{"compound": "Ti2Ag", "space_group": "I4/mmm", "method": "PET-MAD (a learned potential that was trained on r²SCAN), at its own relaxed structure and not DFT's", "mean atomic volume [Å3/atom]": 17.1}
{"compound": "cubic Ru2TiGe", "space_group": "Fm-3m", "method": "r2SCAN", "E_f [eV atom⁻¹]": -0.77}